{"formula": "beryllium oxide (101̄0)/SrMg₂Sb₂(101̄1) interface, lattice match 2", "xc": "r²SCAN+rVV10", "W_sep [J m⁻²]": 0.494, "minimum distance across the interface d_min [Å]": 2.18, "interface dipole potential step ΔV [eV]": -0.428}
{"formula": "platinum(111)/tantalum disulfide (0001) interface", "xc": "r²SCAN+rVV10", "W_sep [J m⁻²]": 1.53, "minimum distance across the interface d_min [Å]": 2.26, "contact potential across the interface [eV]": -0.250}
{"formula": "calcium sulfide (100) on molybdenum diselenide (0001), lattice match 2", "xc": "r²SCAN+rVV10 with HSE06 band edges", "VBM of the film relative to the substrate [eV]": -0.322, "CBM of the film relative to the substrate [eV]": 1.67}
{"formula": "scandium monoselenide (100)/zirconium(101̄0) interface, lattice match 2", "xc": "r²SCAN+rVV10", "W_sep [J m⁻²]": 1.80, "minimum distance across the interface d_min [Å]": 2.71, "contact potential across the interface [eV]": -0.509}
{"formula": "I41/a BaWO4(001) on Cmcm Sr3Sn2O7(100)", "xc": "r²SCAN+rVV10 with HSE06 band edges", "VBM of the film relative to the substrate [eV]": -1.21, "CBM of the film relative to the substrate [eV]": 0.872}
{"formula": "rhodium orthovanadate", "sg": "I4₁md, no. 109", "case": "partner: Au(111)", "xc": "r²SCAN", "work of adhesion W_ad on Au(111) (r2SCAN) [J m⁻²]": 0.33, "r2SCAN wetting ratio with Au(111)": 0.19, "interfacial energy with Au(111) (r2SCAN) [J m⁻²]": 1.19}
{"formula": "molybdenum disilicide (001)/barium sulfide (100) interface", "xc": "r²SCAN+rVV10", "minimum distance across the interface d_min [Å]": 2.63, "interface dipole potential step ΔV [eV]": 1.99}
{"formula": "Pm-3m SrTiO3(100) on P63/mmc MoS2(0001)", "xc": "r²SCAN+rVV10", "W_sep [J m⁻²]": 0.514, "minimum distance across the interface d_min [Å]": 2.85, "interface dipole potential step ΔV [eV]": 0.239}
{"formula": "hafnium diboride (0001)/hexagonal gallium nitride (0001)A interface, lattice match 3", "xc": "r²SCAN+rVV10", "minimum distance across the interface d_min [Å]": 2.07, "interface dipole potential step ΔV [eV]": -0.864}
{"formula": "zirconium nitride (100)/osmium(0001) interface", "xc": "r²SCAN+rVV10", "W_sep [J m⁻²]": 2.96, "minimum distance across the interface d_min [Å]": 2.33, "contact potential across the interface [eV]": -3.26}
{"formula": "calcium iodide (0001)/titanium dioxide (100) (P4₂/mnm) interface", "xc": "r²SCAN+rVV10", "W_sep [J m⁻²]": 0.166, "minimum distance across the interface d_min [Å]": 3.23, "interface dipole potential step ΔV [eV]": -0.0406}
{"formula": "Ti₂AlC(0001)/hexagonal gallium nitride (101̄0)", "xc": "r²SCAN+rVV10 with HSE06 band edges", "remark": "this method failed a lab check: a barrier's change between two metals on one substrate", "n-type Schottky barrier [eV]": 0.775, "p-type Schottky barrier [eV]": 2.42}
{"formula": "hafnium silicate (100) covered by chromium(110)", "xc": "r²SCAN+rVV10", "interfacial distance [Å]": 1.72}
{"formula": "molybdenum disilicide (110)/Ag₃PSe₄(010) interface", "xc": "r²SCAN+rVV10", "remark": "this method failed a lab check: work of separation", "W_sep [J m⁻²]": 1.35}
{"formula": "Pbcn FeAl3Si2(001) on Pnma SrSnO3(101), fit 2", "xc": "r²SCAN+rVV10", "remark": "this method failed a lab check: work of separation", "W_sep [J m⁻²]": 3.23}
{"formula": "hexagonal cobalt(101̄1)/calcium metaantimonate (112̄0)", "xc": "r²SCAN+rVV10 with HSE06 band edges", "remark": "this method failed a lab check: a barrier's change between two metals on one substrate", "n-type Schottky barrier [eV]": 0.775, "p-type Schottky barrier [eV]": 4.03}